wurtzite Al0.67Sc0.33N with Si on 8.33% of the cation sites and C on 8.33% of the anion sites, stress-free, one quasi-random Al28Sc16Si4C4N44 cell, single domain by r²SCAN+rVV10 (remark: not checked against measurements) → piezoelectric coefficient e33 2.78 C m⁻², piezoelectric coefficient e31 -0.79 C m⁻², piezoelectric coefficient e15 -0.22 C m⁻², e31,f -2.52 C m⁻²
wurtzite Al0.67Sc0.33N with Ca on 4.17% of the cation sites and O on 4.17% of the anion sites, stress-free, one quasi-random Al30Sc16Ca2N46O2 cell, single domain by r2SCAN meta-GGA (remark: not checked against measurements) → piezoelectric coefficient e33 2.78 C m⁻², piezoelectric coefficient e31 -0.77 C m⁻², piezoelectric coefficient e15 -0.23 C m⁻², e31,f -2.70 C m⁻²